{"compound": "SbB₂O₃F₃", "space_group": "P2₁", "method": "r2SCAN+rVV10", "bulk modulus B0 [GPa]": 36}
{"compound": "HfBeSi", "space_group": "P6₃/mmc", "method": "r2SCAN", "average volume per atom [Å3/atom]": 14}
{"compound": "SrCo₃O₆", "space_group": "C2", "method": "r2SCAN+U", "mass density [g/cc]": 5.03}
{"compound": "CuWF8", "space_group": "P-1", "method": "r2SCAN+rVV10", "enthalpy of formation [eV atom⁻¹]": -2.6}
{"compound": "Ta₃BC₂", "space_group": "Cmcm", "method": "r2SCAN, Reuss's bound at 300 K", "BR (300 K, r2SCAN) [GPa]": 306.7}
{"compound": "Co3MoN4", "space_group": "P-43m", "system": "double counting: fixed, bands: r2scan, kelvin: 600", "method": "r2SCAN+DMFT at 600 K with a fixed double counting", "share of the density of states projected onto magnetic ions at the poorer gap edge in dynamical mean-field theory (0 if there is no gap or a wide band sets it) [%]": 0.00}
{"compound": "Zr2Bi", "space_group": "I4/mmm", "method": "r2SCAN", "theoretical VBM–CBM gap [eV]": 0.0}
{"compound": "Na₂CuSb", "space_group": "Cmcm", "system": "(310) slab", "method": "r2SCAN", "remark": "perhaps lowered by a distortion", "surface energy γ [J/m^2]": 0.5}
{"compound": "Ba₁₂Lu₅Bi₉O₄₂", "space_group": "I4/m", "method": "r2SCANh", "magnetic moment per atom [μB per atom]": 0.0}
{"compound": "Pt₂WO₅", "space_group": "Pm", "method": "r2SCAN", "mass density [g/cc]": 9.99, "signed distance to the hull of all other phases (positive above) [meV atom⁻¹]": 96, "cohesive energy [eV atom⁻¹]": 5.50, "total density of states (TDOS) at EF [per eV per atom]": 0.22}
{"compound": "Al₂WO₆", "space_group": "P321", "method": "r2SCAN", "average volume per atom [Å3/atom]": 10}
{"compound": "HfAl4", "space_group": "Cmcm", "system": "no spin", "method": "r2SCAN", "average volume per atom [Å3/atom]": 17}
{"compound": "K2NiF4-type Ca₂SiO₄", "space_group": "I4/mmm", "system": "(001) slab", "method": "r2SCAN", "surface energy γ [J/m^2]": 0.9}
{"compound": "HgGa₂S₂", "space_group": "P6₃/mmc", "method": "r2SCAN+rVV10", "theoretical VBM–CBM gap [eV]": 1.3}
{"compound": "FeB2", "space_group": "Pmmn", "method": "r2SCAN", "enthalpy of formation [eV atom⁻¹]": -0.1}
{"compound": "Cs₁₀CrAs₁₄O₄I₂", "space_group": "P1", "system": "no spin", "method": "r2SCAN+rVV10", "mass density [g/cc]": 4.14, "cohesive energy [eV atom⁻¹]": 3.23}
{"compound": "CuAlS₂", "space_group": "P4̄2m", "method": "HSE06", "theoretical minimum direct energy gap [eV]": 3.37, "experiment": "CuAlS2 (chalcopyrite, I-42d): band gap = 3.49 eV (direct)"}
{"compound": "Nb3MnP4", "space_group": "Pmm2", "method": "r2SCAN+rVV10", "mass density [g/cc]": 6.29, "signed distance to the hull of all other phases (positive above) [meV atom⁻¹]": 75, "cohesive energy [eV atom⁻¹]": 5.66, "total density of states (TDOS) at EF [per eV per atom]": 0.19}
{"compound": "Y₂HfSi", "space_group": "P4/nmm", "method": "r2SCAN", "enthalpy of formation [eV atom⁻¹]": -0.5}
{"compound": "Zn₂MnSnO₆", "space_group": "P3̄1c", "method": "r2SCAN+U+rVV10", "magnetic moment per atom [μB per atom]": 0.3}
{"compound": "Cs2Cd3S6", "space_group": "C2/c", "system": "(100) surface", "method": "r2SCAN+rVV10", "remark": "perhaps lowered by a distortion", "surface energy γ [J/m^2]": 0.3}
{"compound": "IrAsO₅", "space_group": "P2₁2₁2₁", "method": "r2SCAN+rVV10", "enthalpy of formation [eV atom⁻¹]": -0.8}
{"compound": "GeSi", "space_group": "Pmma", "method": "HSE06", "theoretical minimum direct energy gap [eV]": 1.13}
{"compound": "Cu7PdO6", "space_group": "C2/m", "method": "r2SCAN+U", "site magnetic moment (max.) [Bohr magnetons]": 0.65, "magnetization [T]": 0.00, "energy change from FM to the most stable non-FM ordering [meV per magnetic atom]": -19.5}